DFT results

At the PBEsol+D3(BJ) level, Cd4S3Te [Cm, monoclinic] shows a ΔE_f of -0.5 eV/atom.

At the HSE06 level, AsBaBiO6Sr [R3, rhombohedral] shows a ΔE_f of -1.9 eV/atom.

According to HSE06, palmierite-type Ba3Nb2O8 [R-3m] has a ΔE_f of -3.0 eV/atom.

At the r2SCAN level, In6Si5 [R-3c, rhombohedral] shows a ΔE_f of 0.2 eV/atom.

According to r2SCAN, BaLaO6SrTa [Cm, monoclinic] has a ΔE_f of -3.4 eV/atom.

According to r2SCAN+D3(BJ)-ATM, Mg5S3SeTe [R3m, rhombohedral] has a ΔE_f of -1.5 eV/atom.

According to BEEF-vdW, B2Hf4InP [P-6m2, hexagonal] has a ΔE_f of -0.7 eV/atom.

According to PBEsol, Hg3SSe2TeZn [Cm, monoclinic] has a ΔE_f of -0.3 eV/atom.

According to r2SCAN+rVV10, CaSe4SiTl2 [I-42m, tetragonal] has a ΔE_f of -0.9 eV/atom.

At the r2SCAN+D3(BJ) level, Rb3P [P6/mmm] (remark: doubtful: it includes the strain energy of another functional's geometry) shows a ΔE_f of -0.2 eV/atom.

According to RPA@r2SCAN, ScTi5 [P-62m] has a ΔE_f of 0.0 eV/atom.

At the rVV10 level, Pt2S3Se3Zr [P3m1, trigonal] shows a ΔE_f of -0.7 eV/atom.

At the LDA level, AcNaSeSr2Te3 [Pm, monoclinic] shows a ΔE_f of -1.6 eV/atom.

According to r2SCAN, Cu2MgSSe3Sn [Cm, monoclinic] has a ΔE_f of -0.6 eV/atom.

According to HSE06, Al3GaGe4Pt4 [P-43m, cubic] has a ΔE_f of -0.7 eV/atom.

According to PET-MAD-S 1.6 (machine-learned potential), As3BGa2 [Imm2, orthorhombic] has a ΔE_f of -0.2 eV/atom.

According to PBEsol, Rh2TaZn [I4/mmm, tetragonal] has a ΔE_f of -0.6 eV/atom.

At the r2SCAN level, AgIn2LaZn [I-4m2, tetragonal] shows a ΔE_f of -0.4 eV/atom.

According to LDA, GeS6Sc2Si [R3, rhombohedral] has a ΔE_f of -1.3 eV/atom.

At the PET-OMAD-S (machine-learned potential) level, NbTa3 [P4/mmm, tetragonal] shows a ΔE_f of 0.0 eV/atom.

According to PBEsol, PtV6Zn [Pm-3, cubic] has a ΔE_f of -0.2 eV/atom.

At the r2SCAN+D3(BJ) level, Si3GeCl8 [Pm] shows a ΔE_f of -1.1 eV/atom.

At the PET-OMat-S (machine-learned potential) level, TiZr [Pmma, orthorhombic] shows a ΔE_f of 0.0 eV/atom.

At the RPA@r2SCAN level, Mo2Si [P-3m1, trigonal] shows a ΔE_f of 0.0 eV/atom.

At the HSE06 level, SSeSnSr [Pmm2, orthorhombic] shows a ΔE_f of -1.3 eV/atom.

According to r2SCAN, Ca3BN3 [P4/mmm] has a ΔE_f of -1.3 eV/atom.

According to PET-OMAD-S (machine-learned potential), AlBeInSe4 [I-4, tetragonal] has a ΔE_f of -0.7 eV/atom.

According to PBEsol, CaS2Y [R-3m, rhombohedral] has a ΔE_f of -2.2 eV/atom.

At the r2SCAN level, LiLuNiSn [F-43m, cubic] shows a ΔE_f of -0.6 eV/atom.

According to LDA, Ba3CaS4 [P4/mmm, tetragonal] has a ΔE_f of -2.2 eV/atom.

According to PBEsol, Li4OI2 [I4/mmm] has a ΔE_f of -1.6 eV/atom.

According to r2SCAN, Cd2Mg4S3Se3 [P3m1, trigonal] has a ΔE_f of -1.3 eV/atom.